Hg4MgS5 [R3m], (11-20) facet, 4.2 Å film by GGA-PBE => surface energy 0.2 J/m^2
Ga2TeS [Pmn2_1] by LDA => cell volume per atom 26 Å³ per atom
Ge3Si [P3m1] by r²SCAN => unit-cell parameter a 3.956 angstrom, unit-cell edge length c 12.99 angstrom
N-phase NbNaO3, (11-20) facet, 8.2 Å film by GGA-PBE => electron affinity χ 3.8 eV
Mn2Sb [P4/nmm] by GGA-PBEsol (remark: not the ground state) => near-Fermi-level density of states (DOS, window half-width ≈ 0.2 eV) 0.908 states/eV per atom, spin polarisation of the electronic states near the Fermi level -11.02 %, maximum spin magnetic moment on a single atom 2.906 μB [experimental value: ordered moment 3.87 μB (Cu2Sb type, for Mn, Mn II site)]
W2SeTe3 [Pm], 2D sheet, 3 layers by optB88-vdW (remark: doubtful) => WF 4.5 eV
Al5Ni2 [R-3m] by GGA-PBEsol => near-Fermi-level density of states (DOS, window half-width ≈ 0.4 eV) 0.410 states/eV per atom
MoW2 [I4/mmm], Ta substituting for W, 1 in 18 by r2SCAN+rVV10 => near-Fermi-level density of states (DOS, window half-width ≈ 0.4 eV) 0.489 states/eV per atom